Simulation summary

At the DFT-HSE06 level, Fe2Na2OSe2(100) (space group I4/mmm, No. 139) (t_film = 6.0 Å) shows an average DOS within approximately ±0.2 eV of the Fermi level of 0.090 states/eV per atom, a spin polarisation of the electronic states near the Fermi level of 66.24 % and a largest local magnetic moment (spin contribution) of 3.391 μ_B.

At the DFT-r2SCAN level, CrRh (space group P4/mmm, No. 123) shows an average DOS within approximately ±0.2 eV of the Fermi level of 0.766 states/eV per atom and a mean Fermi speed of 4.696 10⁵ m/s.